Simulation summary

Compound & Symmetry & System & Method & Remark & Result \\
\hline
amorphous In-Ga-Zn oxide (In:Ga:Zn = 1:3:6) & - & O atom (bonded to 2 Ga and 1 Zn; 3.42 Å from the defect) at an O vacancy (charge 0; the missing O was bonded to 1 Ga and 3 Zn; nearest metals Zn at 1.5 Å, Zn at 1.6 Å, Zn at 1.9 Å, Ga at 2.6 Å and Zn at 3.1 Å) & r²SCAN & not checked against measurements; a learned potential made the glass; includes a lasting rearrangement of the glass; with the core hole its sign may differ & initial-state O 1s binding energy relative to the average for oxygen in the defect-free film 0.18 eV; change in the atom's initial-state O 1s binding energy on introducing the defect 0.08 eV \\
Cu & #225 & 1/2[1-10](111) slip & PBEsol on r2SCAN geometries & not checked against measurements & γ$_{us}$ (normal relaxation only) 584 mJ/m² \\
GaAs & #216 & Mn_Ga substitutional defect at a 30° Shockley partial with Ga core, Burgers vector 1/6⟨112⟩, line along ⟨110⟩, glide plane (111), core structure: glide set, with its core atoms paired along the line, one defect per 16.0 Å of line & HSE06 on r2SCAN geometries & the same calculation in r2SCAN missed its lab check in Si; includes the potential of a charged line, which depends on the cell & defect–dislocation binding energy at E$_F$ = E$_V$ + 0.42 eV, positive for attraction 0.65 eV; defect–dislocation binding energy at E$_F$ = E$_V$ + 1.27 eV, positive for attraction 0.19 eV \\
elementary step cyclo[CCH$_2$CH$_2$CHCHCH$_2$CH$_2$CH]* → cyclo[CCH$_2$CH$_2$CHCCH$_2$CH$_2$CH]* + H* on the Ir(111) surface & - & - & harmonic transition-state theory on RPBE//rev-vdW-DF2 & - & log10 of the forward rate coefficient in s⁻¹ at 200 °C 10.9; log10 of the forward rate coefficient in s⁻¹ at 300 °C 11.2; log10 of the forward rate coefficient in s⁻¹ at 400 °C 11.5; common logarithm of the rate constant of the back reaction in s⁻¹ per site, at 300 °C and unit coverages 7.4 \\
the gas-phase dissociation AlH3(NCMe)⁺ → AlH3 + MeCN⁺ & - & NCMe: acetonitrile & ωB97M-V//ωB97X-D3(BJ) & not checked against measurements & ΔE of dissociation at 0 K 4.23 eV \\
Pca2₁ HfO$_2$ with 3.12% Sn on the cation sites & - & stress-free, one quasi-random Hf31SnO64 cell, single domain, axis 1 the long one and 3 along the polarization as counted from fluorite & r2SCAN+rVV10 & not checked against measurements & d33 -2.3 pm/V; d31 -3.1 pm/V; d32 -1.7 pm/V; d15 -2.8 pm/V; d24 6.0 pm/V; d$_{33,f}$ with in-plane substrate clamping, along c -3.69 pm/V \\
In-Ga-Zn oxide (amorphous, 1:1:4 metal atomic ratio) & - & In atom (bonded to 5 O; 3.75 Å from the defect) at interstitial H (charge -1; as a hydroxyl; nearest metals Zn at 2.3 Å, In at 2.6 Å, Ga at 2.7 Å, In at 2.8 Å and Ga at 2.8 Å) & r²SCAN & not checked against measurements; a learned potential made the glass; it may ionize in a larger cell; metals trap two of the electrons, and in HSE06 such forms are almost never as stable as charge +1; without the cell's charged background, about 0.2 eV higher per unit of positive charge; with the core hole its sign may differ & initial-state In 1s binding energy relative to the average for indium in the defect-free film 0.06 eV; change in the atom's initial-state In 1s binding energy on introducing the defect 0.04 eV \\
the reaction CHCHCHCHCHO* → CHCCHCHCHO* + H* on Mo(110) & - & - & harmonic transition-state theory on optB88-vdW//rev-vdW-DF2 & the same calculation in rev-vdW-DF2 missed its lab check on barriers & log10 of the forward rate coefficient in s⁻¹ at 200 °C 10.6; log10 of the forward rate coefficient in s⁻¹ at 300 °C 11.1; log10 of the forward rate coefficient in s⁻¹ at 400 °C 11.5; common logarithm of the rate constant of the back reaction in s⁻¹ per site, at 300 °C and unit coverages 4.1 \\
lutetium-doped wurtzite Al$_{0.83}$Sc$_{0.17}$N (16.7% of cation sites) & - & stress-free, one quasi-random Al32Sc8Lu8N48 cell & LDA & not checked against measurements & a-axis length 3.269 angstrom; cell length c 4.989 angstrom \\
interstitial H near the interface of Si3N4 on Si(001) & - & 0.2 Å into the Si from interface 2, bonded to 1 N at charge +1, bonded to 1 Si at charge -1 & HSE06 & one site in one model & integrated spin density in charge state 0 1 Bohr magnetons; d$_{min}$ of the H atom (bond to Si, q = 0) 1.479 angstrom; atomic charge of H in the intrinsic atomic orbital basis, charge state 0 -0.15 e; maximum Hirshfeld spin moment on a single atom (N), charge state 0 0.48 Bohr magnetons \\
a-AlN & - & one Ar atom, at one cell's bottleneck, in a ring of 6 Al and 6 N atoms, centred 1.91 Å from the nearest atom of the undisturbed glass, closest contact Ar to Al 2.25 Å, at the transition state & r2SCAN+rVV10 & a learned potential made the glass; bonds of the glass change; a lower path may be missing & highest harmonic frequency of the guest (host atoms fixed) 400 cm^-1; 2nd highest harmonic vibrational wavenumber of the guest in the rigid glass 280 cm^-1 \\
bixbyite In2O3 & Ia-3 & S on O's site, charge +3, spin 1/2, about C1 symmetry, nucleus: O with 1 S at 1.59 Å and 2 In at 2.42 to 2.44 Å, 1.59 Å from the atom with the most spin & PBEsol on HSE06 geometries & this charge is never the stable one & isotropic part of the ¹⁷O hyperfine tensor -8.76 MHz; ¹⁷O anisotropic HFCC A$_{aniso}$ (A∥ = A$_{iso}$ + 2A_aniso) -32.7 MHz; quadrupolar coupling constant χ of oxygen-17 -8.69 MHz; local spin population from Voronoi analysis 0.192 electrons \\
gas-phase reaction Si(CH3)3(NHSi(CH3)3) + HOSiH2OSiH2OH → Si(CH3)3(OSiH2OSiH2OH) + Si(CH3)3(NH2) & - & path: proton relay through the neighboring OH; second reactant: a molecular model of a pair of neighbouring silanols; surface modeled: silica & transition-state theory with Eckart tunneling on PBE0-D3(BJ)//ωB97X-D3(BJ) & not checked against measurements; the direct proton transfer may be lower; part of the path wasn't followed, so the barrier may be higher & decadic logarithm of the reaction rate constant in cm³ per molecule per second at 100 °C in the high-pressure limit -25.9; decadic logarithm of the reaction rate constant in cm³ per molecule per second at 200 °C in the high-pressure limit -24.3; decadic logarithm of the reaction rate constant in cm³ per molecule per second at 300 °C in the high-pressure limit -23.3; decadic logarithm of the reaction rate constant in cm³ per molecule per second at 400 °C in the high-pressure limit -22.5 \\
NiAl & #221 & surface step running in the [010] direction on the (100) facet with aluminum termination, unreconstructed, one layer high & RPBE on rescaled PBEsol geometries & the same calculation in r2SCAN+rVV10 missed its lab check; not converged with the slab's thickness or the k-mesh; the unreconstructed terrace may be unstable against steps & isolated-step energy per unit length (extrapolated from terrace widths of 5.7 to 14.3 Å) -32.7 meV/Å \\
Ge(111)-Cl surface & - & reaction AsH3(g) + Cl* → AsH2* + HCl(g) (exchange with a surface group; the two bonds swap partners) at a surface Ge atom, 1.25 nm² cell & r2SCAN+rVV10 & - & ZPE contribution to the surface reaction barrier E$_a$, referenced to the adsorbed reactant 0.00 eV; difference in zero-point energy between the transition state and the separated reactants 0.00 eV; zero-point vibrational energy (ZPVE) correction to the adsorption energy of the reactant before it reacts 0.00 eV; zero-point vibrational energy (ZPVE) correction to the reaction energy between separated reactants and separated products -0.01 eV \\
zinc blende GaP & #216 & Ga vacancy, charge -3, atom: Ga with 4 P at 2.31 to 2.39 Å, 3.8 Å from the defect & PBEsol ΔSCF on r2SCAN geometries & such values missed their lab check, which had only other elements & binding-energy shift of the Ga 2p photoemission peak from its position in the defect-free material -0.96 eV \\
wurtzite CoO(0001) with 5.7 bridging OH per nm² (a model of cobalt's native oxide) & - & reaction C6H6N* + H2 → aniline + H* at a full inhibitor layer of aniline (bound by aniline + OH* → C6H6N* + H2O; 3.6 per nm²), 1.40 nm² cell & optB88-vdW//r2SCAN+rVV10 & r2SCAN+rVV10 missed its lab check on layers' densities and losses; the reference surface relaxed to a lower form; the surface rearranged as it relaxed; this method nearly closes the oxide's gap & ΔE‡ relative to the separated reactants 0.39 eV; reaction energy to the adsorbed products, relative to the separated reactants -0.09 eV; reaction energy from the separated reactants to the separated products 0.85 eV; energy of desorption of the volatile product 0.94 eV \\
a-TiO$_2$ slab with 4.1 surface OH per nm² & - & tetrakis(dimethylamido)hafnium adsorbed on a full inhibitor layer of aniline (bound by aniline + OH* → C6H6N* + H2O; 2.7 per nm²), less one molecule per cell,, 1.46 nm² cell, gas at 10 Pa & transition-state theory on HSE06-D3(BJ)//r2SCAN+rVV10 & not checked against measurements; one patch of a glass that a learned potential made; with estimated vibrations & log10 θ$_{eq}$ of the intact molecule at 250 °C, neglecting reactions 0.0 \\
the gas-phase dissociative electron attachment e⁻ + NCO → CN + O⁻ & - & parent molecule: the neutral radical of the isocyanato ligand & PBE0-D3(BJ)//ωB97X-D3(BJ) & not checked against measurements & E$_{th}$ (thermochemical, 0 K) 4.82 eV \\
indiffusion of atomic carbon at the nickel/silicon-terminated NiSi(111) surface & - & axes b < a < c, 1.3 C atoms/nm², from its most stable site on the surface to that up to 2.15 Å deep & r2SCAN+rVV10 on rescaled rev-vdW-DF2 geometries & not checked against measurements; the saddle leads to a state with a displaced host atom & overall activation energy (no ZPE) 1.77 eV \\
gas-phase ion-pair formation e⁻ + BHEt2 → BEt2⁺ + H⁻ + e⁻ & - & - & CCSD(T)//ωB97X-D3(BJ) & not checked against measurements & E$_{th}$ (thermochemical, 0 K) 9.62 eV \\
surface-bound SiH$_2$F$_2$ on PtSi (011) in the b < a < c axis setting, Si-terminated & - & - & detailed balance with unit sticking on r2SCAN+rVV10//rev-vdW-DF2 & the same calculation in rev-vdW-DF2 missed its lab check on binding energies & desorption rate constant at 200 °C, log10(k/s⁻¹) 12.6; desorption rate constant at 300 °C, log10(k/s⁻¹) 12.9; desorption rate constant at 400 °C, log10(k/s⁻¹) 13.1 \\
SiGe (F-43m) with N on 3.12% of the Ge sites (7.3×10²⁰ cm⁻³) & - & ordered alloy, periodic array of neutral dopants, at the undoped r2SCAN lattice, site symmetry 3m, no spin-orbit coupling & TASK on r2SCAN geometries & not checked against measurements & magnetic moment per impurity atom 1 Bohr magnetons; N magnetic moment 0.05 Bohr magnetons; mag. moment on the atoms bonded to N 0.29 Bohr magnetons \\
interstitially incorporated O$_2$ molecule in amorphous indium-gallium oxide (In:Ga molar ratio of 1:5) & - & at a site beside a void where it rests at charge 0 as a triplet O2 molecule, with O bonded to no metal, and O bonded to no metal, Fermi level at the conduction band minimum, against O2 gas & HSE06 (relaxed in HSE06) & a learned potential made the glass; not checked against measurements, and a related check on crystals missed; without dispersion; one site in one model & energy required to form the defect in charge state 0 0.92 eV; energy required to form the defect in charge state -1 -0.18 eV \\